Compound & Space group & Theory & Result \\
\hline
MgV3O8 & Cm & r²SCAN+U & V–O nearest-neighbor distance 1.61 Å; Mg–O nearest-neighbor distance 1.96 Å \\
GaK$_3$O$_3$ & C2/m, no. 12 & r2SCAN & Ga–O nearest-neighbor distance 1.83 Å; K–O nearest-neighbor distance 2.54 Å \\